DFT results

tetragonal MnAl(001)/cubic CoAl<sub>2</sub>O<sub>4</sub>(100) / r²SCAN+rVV10 with HSE06 band edges (remark: this method failed a lab check: a barrier's change between two metals on one substrate) / Schottky barrier to the conduction band: 2.29 eV / Schottky barrier to the valence band: 2.80 eV